Simulation summary

| Compound | Space group | Method | Remark | Average electron effective mass [m0] |
|---|---|---|---|---|
| Hf₂Sn₂Se₇S | Cm | vdW-DF-cx | doubtful | 0.47 |